| crystal | symmetry | system | functional | remark | O 1s EB(defective) − EB(pristine) in the initial-state picture for an atom 0.9 Å from the defect centre [eV] | initial-state O 1s BE shift vs. pristine bulk (one atom at 2.4 Å from the defect center, lower-valued of 2 distinct environments there) [eV] | mean O 1s BE shift vs. defect-free bulk in the initial-state approximation (2 atoms 2.4 Å from the defect centre, higher-valued of 2 groups at this distance) [eV] | initial-state chemical shift of the O 1s binding energy with respect to the defect-free host, averaged over 2 atoms located 2.7 Å from the center of the defect [eV] | initial-state ΔEB(O 1s) w.r.t. perfect crystal (avg. of 2 atoms at r = 3.3 Å from defect center, lower-valued of 2 site types at this r) [eV] | initial-state O 1s core-level binding energy shift relative to the pristine crystal for an atom 3.3 Å from the defect center (higher value of 2 inequivalent site types at that distance) [eV] |
|---|---|---|---|---|---|---|---|---|---|---|
| β-Ga2O3 | C2/m | Ca on Ga's site next to interstitial Ga, charge +2, on the Ga site with 4 O at 1.84 to 1.87 Å and the Ga site with 6 O at 1.94 to 2.07 Å | r2SCAN | such values missed their lab check | 1.30 | 0.89 | 1.29 | 0.51 | 0.30 | 1.19 |